β-Si3N4(0001) with 6.0 NH2 and 6.0 NH per nm², band of the rock of CH3 bonded to Si (mixed with the antisymmetric Si-C stretch of CH3 bonded to Si; the 3rd highest in wavenumber of 3 such; one mode per cell) at the reacting site after the step N-H* + SiMe3Cl → N-SiMe2Cl* + CH4, 1.5 nm² cell; HSE06-D3(BJ) (remark: such values missed their lab check in r2SCAN+rVV10; the product may have lower forms); ν̃_harm 702 cm^-1
2H-MoS2 (P63/mmc), O on S's site next to O on S's site, 2H polytype, at the measured lattice, charge 0, D3h symmetry, local vibrational mode: the 3rd highest of 4, shared by the defect's O and O, 2-fold degenerate; PBEsol (remark: may lie within the host's longitudinal optical band); ν_harm 484 cm^-1